First-principles data

* O2 + holey h-BN system (one molecule on a free-standing single layer, six atoms of one ring removed, 6 rim atoms bearing one H apiece): HSE06-D3(BJ) on r2SCAN+rVV10 geometries (remark: r2SCAN+rVV10 missed its lab check on the few such cases measured; bonds of the sheet break open; the molecule pulls one of the sheet's atoms from its place; one such state, which may not be the lowest) energy relative to the free gas (dissociated and chemisorbed) -6.76 eV